DFT results

r²SCAN with HSE06 band edges predicts that a Ti atom occupying an Al lattice site in rock-salt aluminum nitride (in the growth that favours it most) has a formation energy (charge +1, Fermi level at VBM) of -1.05 eV, a formation energy (charge 0, Fermi level at VBM) of 1.81 eV, a formation energy (charge -1, Fermi level at VBM) of 5.87 eV, a formation energy (charge -2, Fermi level at VBM) of 11.03 eV and a formation energy (charge -3, Fermi level at VBM) of 17.81 eV.
PBE0 predicts that an In atom occupying a Hf lattice site in baddeleyite-type hafnium oxide (remark: the host may rearrange around In_Hf(+1)) has a (+1/0) thermodynamic transition level above the valence band edge of 0.73 eV.
DFT-r2SCAN predicts that a (1 3 0)-oriented surface of pinchite (Hg5O4Cl2) (top layer Cl (out of Hg2Cl), then Cl, HgO2, 2 O, Hg, 2 Hg (out of Hg2Cl) and 2 Hg, from the bulk band edges) has an ionisation energy of 6.82 eV.
r²SCAN with HSE06 band edges predicts that Sb on Ge's site in Dy3AgGeS7 [P63] has an unpaired electron number in the q = +1 state of 0.00, an unpaired electron number in the q = 0 state of 1 and an unpaired electron number in the q = -1 state of 0.00.
r²SCAN with HSE06 band edges gives a Li atom occupying a Sr lattice site in SrVO2(SeO3)F [Pbca] (in the growth that favours it most) (remark: further charges may be stable) a formation energy (charge +1, Fermi level at VBM) of 0.93 eV and a formation energy (charge -1, Fermi level at VBM) of 3.42 eV.
r²SCAN+rVV10 predicts that the anti-Th3P4-type Yb4As3 (1 0 0) surface (top layer 2 Yb, then 2 As) has a work function Φ of 2.97 eV.
DFT-HSE06 gives a defect pair of a C atom occupying a Si lattice site and a C atom occupying a Si lattice site in beta-silicon nitride [P63/m] (remark: C_Si–C_Si(-4) may not be converged; shallow levels aren't counted) a lowest stable net charge of -4 e.
DFT-r2SCAN gives Ti5C4N [Immm] a Ti–C nearest-neighbor distance of 2.13 Å and a Ti–N nearest-neighbor distance of 2.15 Å.
DFT-r2SCAN predicts that a random solid solution of MgW0.35Mo0.65O4 [P2/c] has a volume of 10.9 A^3/atom.
DFT-r2SCAN predicts that the Zr4Co2In5 (1 0 -1) surface [P2/m] (top layer In, then In) has a shift of the outer In atoms toward the vacuum, relative to the slab midplane of -0.04 Å.
r²SCAN with HSE06 band edges gives Na vacancy in NaCuTiS3 [Pnma] (in the growth that favours it most) (remark: further charges may be stable) a formation energy (E_F = E_g/2) of 0.03 eV.
PBE0 predicts that a defect pair of a F atom occupying an O lattice site and a La atom occupying a Zr lattice site in zircon (ZrSiO4) has a binding energy (> 0 is attractive) for F_O^+1 + La_Zr^0 -> (F_O-La_Zr)^+1 of 0.35 eV and a binding energy (> 0 is attractive) for F_O^+1 + La_Zr^-1 -> (F_O-La_Zr)^0 of 0.59 eV.
DFT-r2SCAN predicts that the Co2Ni3Cu (1 0 0) surface [P4/mmm] (top layer half a layer of Ni, then Co2Cu) has a surface energy of 2.46 J/m2.
r²SCAN+rVV10 with HSE06 band edges gives Nd on Ba's site in Ba3SnTeS4 [Cmcm] (site 4c at 0 0.05 0.25, in the growth that favours it most) a formation energy (E_F = E_g/2) of 1.12 eV.
r²SCAN+rVV10 gives the C24H28Nd2O26 (0 0 1) surface [P-1] (top layer O, then H and HO) a surface energy of 0.47 J/m2.
DFT-r2SCAN gives the Cu2ZnSnSe3S (1 -1 0) surface [P1] (top layer CuSnSeS, then CuSe, from the bulk band edges) an ionisation energy of 5.27 eV.